Computed values

wurtzite GaN (space group P6_3mc), complex of a Ga vacancy and an O atom occupying a N lattice site, charge +1, spin 3/2, about Cs symmetry, nucleus: Ga with 4 N at 1.93 to 1.95 Å, 1.94 Å from the atom with the most spin, mean of 2 alike by hybrid DFT (HSE06) (remark: a state with opposed spins is lower; the ground state is unsure) → ⁶⁹Ga quadrupolar coupling constant CQ 12.4 MHz, electric field gradient asymmetry parameter 0.08, net unpaired spin inside the atomic Voronoi polyhedron -0.005 electrons, net s-electron spin within the atom's projector augmented-wave sphere -0.006 electrons, p-orbital spin population in the atom's PAW sphere -0.011 electrons, d-orbital spin population in the atom's PAW sphere 0.009 electrons
InGaZnO4 (space group P2/m), Hg on Ga's site, Ga and Zn ordered in rows, charge 0, spin 1/2, about Cs symmetry, nucleus: Ga with 5 O at 1.90 to 2.02 Å, 1.93 Å from the atom with the most spin by DD-PBE0 on HSE06 geometries → ⁶⁹Ga quadrupolar coupling constant CQ 17.0 MHz, net unpaired spin inside the atomic Voronoi polyhedron -0.004 electrons
β-Ga2O3 (space group C2/m), C on O's site, charge +3, spin 1/2, on the O site with 3 Ga at a mean 1.91 Å, about C1 symmetry, nucleus: Ga with 4 O at 1.79 to 1.95 Å, 2.59 Å from the atom with the most spin by PBEsol on HSE06 geometries (remark: this charge is never the stable one) → ⁶⁹Ga quadrupolar coupling constant CQ 38.6 MHz, net unpaired spin inside the atomic Voronoi polyhedron 0.022 electrons